DFT results

With WC, we obtain for RbIBr2 [P63/mmc] a calculated band gap of 1.93 eV.
Calculations on triclinic GaIn2P2Sb [P1] with HSE06 hybrid DFT yield a calculated band gap of 0.65 eV.
With B1WC, we obtain for trigonal Mg2P2Sr [P-3m1] a calculated band gap of 2.20 eV.
Calculations on hexagonal BaGaNi [P63/mmc] with r²SCAN+rVV10 yield a calculated band gap of 0.00 eV.
Experimentally, unstrained CeO2 (cubic, Fm-3m) has a band gap of 3.2 eV. With DD-r²SCANH, we obtain for ceria (CeO2) [Fm-3m] (-1% (001) biaxial strain) a calculated band gap of 3.33 eV.
Calculations on orthorhombic AlVW [Cmcm] with vdW-DF2 yield a calculated band gap of 0.00 eV.
Calculations on rhombohedral Ca2LaNbO6 [R3] (-1% (0001) biaxial strain) with HSE06 hybrid DFT yield a calculated band gap of 5.32 eV.
With optB86b-vdW, we obtain for tetragonal GeLi2MgTe4 [I-4] ((001)-plane biaxial strain: +2%, cell clamped out of plane) a calculated band gap of 1.20 eV.
With DD-RSH-CAM, we obtain for Cd3STe2 [Imm2] (-2% biaxial strain in the (001) plane) a calculated band gap of 1.59 eV.
With HSE06 hybrid DFT, we obtain for triclinic GaInLi2SeTe3 [P1] (external pressure of 6 GPa) a calculated band gap of 0.90 eV.
Calculations on tetragonal Co2PdPt5 [I4/mmm] (uniaxial strain ε = +1.2% along [001]) with HISS yield a calculated band gap of 0.00 eV.
Calculations on Hf4RhGa [P4/mmm] with HSE06 hybrid DFT yield a calculated band gap of 0.00 eV.